Simulation summary

## H-terminated Ge(100)-(2×1) (one H per dimer atom), etch step (*Ge)2(*GeH)Ge(OH) + H2O(g) + H2O(g) → (*Ge)2Ge(OH)2 + *GeH2 + H2O(g) (H2O breaking the Ge-Ge dimer bond, with a second H2O as the proton's relay), computational cell spanning 1.28 nm² in the surface plane
r2SCAN+rVV10 results
remark: not checked against measurements
energy of co-adsorption of both molecules prior to reaction (exothermic negative): -0.98 eV
E(separated products) − E(separated reactants): -0.29 eV
energy change on forming the adsorbed products from the separated reactants: -0.66 eV
desorption energy E_des of the volatile product: 0.37 eV

## β-Si3N4(10-10) with a mixed termination of 4.5 NH2 nm⁻² and 4.5 NH nm⁻², etch step (*N)3Si(NH2) + HF(g) + H2O(g) → (*N)3SiF + H2O(g) + NH3(g) (HF replacing NH2, with H2O as the proton's relay), computational cell spanning 1.32 nm² in the surface plane
RPBE//r2SCAN+rVV10 results
remark: not checked against measurements; a proton is already shared or passed in the adsorbed state
energy of co-adsorption of both molecules prior to reaction (exothermic negative): -1.02 eV

## trimethylsilylated amorphous SiO2 (2.1 OSi(CH3)3 nm⁻², 2.1 OH nm⁻²), etch step (*O)3Si(OH) + HF(g) + HF(g) → (*O)3SiF + HF(g) + H2O(g) (HF replacing OH, with a second HF as the proton's relay), reaction site: Si, initial bonds to O: 1.60, 1.61, 1.62 and 1.65 Å, bond broken: 1.62 Å, cell area: 1.45 nm²
HSE06-D3(BJ)//r2SCAN+rVV10 with a ωB97M-V cluster correction results
remark: not checked against measurements; one patch of a glass that a learned potential made; one site of one small amorphous model
energy of co-adsorption of both molecules prior to reaction (exothermic negative): -0.98 eV
E(separated products) − E(separated reactants): -0.09 eV
energy change on forming the adsorbed products from the separated reactants: -0.90 eV
total desorption energy of the two gaseous products: 0.82 eV